Computed values

MGGAC predicts that InGa3BAs5 in R3m (remark: doubtful: the gap is so narrow that the bands may be crossed or inverted) has a theoretical bandgap energy of 0.14 eV.
MACE-MPA-0 (machine-learned potential) gives NbRu4Mo in C2/m a lowest optical phonon frequency at Γ (imaginary shown as negative) of -72.70 cm-1.
mBEEF predicts that monoclinic C₁₆H₂₈CuN₂O₂ in C2/c (-0.75% (100) biaxial strain) has a magnetic moment of 0.02 Bohr magnetons per atom.
PET-MAD-S 1.6 (machine-learned potential) predicts that Pd5PbAs in P4/mmm has a cell volume per atom of 16.8 Å3/atom.
DFT-PBEsol predicts that cubic Al2 Ni1 in Fm3̄m (with the lattice vectors of PdAl₂) has a ⟨dNN⟩ of 2.552 Å and an average of the 8 shortest interatomic distances from the Ni site of 2.552 Å.
PET-OMat-S+D3(BJ) (machine-learned potential) predicts that cubic Al1 Cl6 Cs2 Tl1 in Fm3̄m (+1.5% (111) biaxial strain) has an E_strain of 1.107 meV/atom and a mean biaxial stress (tension positive) of 0.374 GPa.
DFT (r2SCAN) gives rhombohedral Fe2 V2 W1 in R3̄m (remark: doubtful) a density of states N(E) averaged over approximately EF ± 0.2 eV of 0.477 states/eV per atom, a spin polarisation of the electronic states near the Fermi level of -0.23 %, an arithmetic mean of the Voigt and Reuss shear moduli of 98.65 GPa, an isotropic Young's modulus in the Voigt–Reuss–Hill (VRH) scheme of 251.5 GPa, a single-crystal elastic constant C11 of 336.3 GPa and a single-crystal elastic constant C12 of 122.6 GPa.
DFT (r2SCAN) predicts that monoclinic In2 O3 in C2/m has a mean first-shell distance ⟨R⟩ for the In site of 2.239 Å.